Simulation summary

Calculations on Ca6SO2F6 (space group P-31m) with rVV10 yield a bulk modulus of 83 GPa.